Computed values

Task: estimate the r²SCAN result for Be3Mn (Pm-3m).
Answer: DOS near EF (about ±0.2 eV) 0.291 states/eV per atom, ⟨vF⟩ 5.158 10⁵ m/s, spin polarization around the Fermi energy 13.29 % and maximum local spin moment 1.482 μ_B

Task: estimate the LDA result for the (11-20) surface of VBC (P-6m2) (6.9 Å film).
Answer: DOS near EF (about ±0.2 eV) 0.622 states/eV per atom

Q: What does PBE give for a (111)-oriented surface of Pd (Fm-3m) (film thickness 8.9 Å)?
A: The DOS near EF (about ±0.2 eV) is 2.215 states/eV per atom.

Q: What does PBE give for TiPtSi2 (Pmn21)?
A: The DOS near EF (about ±0.2 eV) is 0.435 states/eV per atom.

Q: What does r2SCAN+rVV10 give for a (001)-oriented surface of Li2Pt3B (P4332) (film thickness 5.1 Å)?
A: The DOS near EF (about ±0.2 eV) is 0.286 states/eV per atom.

Task: estimate the PBE result for a (100)-oriented surface of VTaO4 (Cmmm) (film thickness 13.2 Å).
Answer: DOS near EF (about ±0.2 eV) 0.425 states/eV per atom, spin polarization around the Fermi energy 74.66 % and maximum local spin moment 1.944 μ_B

Task: estimate the PBEsol result for a (10-10)-oriented surface of Zr2TiN3 (P-3m1) (film thickness 10.9 Å).
Answer: DOS near EF (about ±0.2 eV) 0.412 states/eV per atom

Task: estimate the PBE result for a (110)-oriented surface of MgAgAs-type YAuPb (film thickness 9.5 Å).
Answer: DOS near EF (about ±0.2 eV) 0.451 states/eV per atom